First-principles data

- polar orthorhombic ZrO$_{2}$ (space group Pca2_1) with compensating V_O on 1.56% of O sites and Al on 6.25% of cation sites, the dopants filling adjacent cation planes normal to the b axis in turn, supercell of Zr$_{30}$Al$_{2}$O$_{63}$, σ$_{ij}$ = 0 for all components: r²SCAN (remark: not checked against measurements) orientationally averaged ε$_{∞}$ 4.88